First-principles data

[ωB97M-V//r2SCAN+rVV10] BCl3 adsorbed on bare amorphous InGaZnO4, coverage 0.86 per nm², intact (remark: not checked against measurements; partly dissociated, with a bond stretched by over 18%; one small patch, and a learned potential made the glass; at best metastable, as a reacted form is lower in r2SCAN+rVV10): adsorption energy E_ads (negative = exothermic) = -2.39 eV
[rev-vdW-DF2//r2SCAN+rVV10] HCOOH on fully dehydroxylated α-quartz SiO2(0001), closed by siloxane bridges, coverage 0.70 per nm², intact (remark: not checked against measurements): adsorption energy E_ads (negative = exothermic) = -0.29 eV
[ωB97M-V//r2SCAN+rVV10] SiH3 adsorbed on hydroxylated α-Al2O3(0001), with 15.3 bridging OH per nm², coverage 0.73 per nm², intact (remark: not checked against measurements): adsorption energy E_ads (negative = exothermic) = -0.32 eV
[vdW-DF2] SiH4(ads) on clean Al(111), coverage 0.91 per nm², intact (remark: the same calculation in r2SCAN+rVV10 missed its lab check): adsorption energy E_ads (negative = exothermic) = -0.19 eV
[ωB97M-V//r2SCAN+rVV10] NH2 adsorbed on fluorinated β-Ga2O3(010), with 2.9 terminal F and 8.7 bridging F per nm², coverage 0.73 per nm², intact (remark: not checked against measurements; the surface is metastable, as it has a lower form): adsorption energy E_ads (negative = exothermic) = -1.72 eV
[ωB97M-V//r2SCAN+rVV10] H2O adsorbed on GaN(10-10), with one F on each top Ga and one H on each top N, coverage 1.01 per nm², intact (remark: not checked against measurements): adsorption energy E_ads (negative = exothermic) = -0.71 eV
[r2SCAN+rVV10] SiH(NMe2)3 adsorbed on hydroxylated monoclinic HfO2(-111), with 2.3 terminal OH, 2.3 bridging OH and 2.3 H2O per nm², coverage 0.76 per nm², intact (remark: not checked against measurements): adsorption energy E_ads (negative = exothermic) = -0.99 eV
[RPBE-D3//r2SCAN+rVV10] adsorbed H2S on an unsupported MoSe2 monolayer, coverage 0.66 per nm², intact (remark: not checked against measurements): adsorption energy E_ads (negative = exothermic) = -0.19 eV
[rev-vdW-DF2//r2SCAN+rVV10] CF4 adsorbed on Si(100)-(2×1), with one Cl on each dimer atom, coverage 0.85 per nm², intact (remark: not checked against measurements): adsorption energy E_ads (negative = exothermic) = -0.11 eV
[rev-vdW-DF2//r2SCAN+rVV10] Hf(NEtMe)4 adsorbed on Si0.5Ge0.5(100)-(2×1), with one H on each dimer atom, coverage 0.41 per nm², intact (remark: not checked against measurements; one random arrangement of the alloy): adsorption energy E_ads (negative = exothermic) = -0.68 eV
[rev-vdW-DF2] Ta(NMe2)5 adsorbed on bare Mo(110), coverage 0.89 per nm², intact (remark: the same calculation in r2SCAN+rVV10 missed its lab check; partly dissociated, with a bond stretched by over 18%; at best metastable, as a reacted form is lower in r2SCAN+rVV10): adsorption energy E_ads (negative = exothermic) = -2.12 eV
[RPBE//rev-vdW-DF2] NH3 on Al/Ir-terminated IrAl(110) (remark: the same calculation in rev-vdW-DF2 missed its lab check): E_ads (negative if bound) = -0.49 eV